DFT results

Calculations on tetragonal LiNiGaF6 in P42nm, No. 102 with r²SCAN+U yield a theoretical band gap E_g of 5.48 eV.
Calculations on tetragonal Zr2CuGa2 in P4/mbm, No. 127 with r2SCAN yield a plasma frequency ω_p of 2.68 eV, a Fermi velocity v_F (rms) of 3.64 ×10⁵ m/s, a product of electrical resistivity ρ and carrier mean free path λ of 25.8 ×10⁻¹⁶ Ω m², a minimum plasma frequency of 2.24 eV, an ω_p,max of 3.41 eV and a product of resistivity and electron mean free path along the most favourable axis of 15.7 ×10⁻¹⁶ Ω m².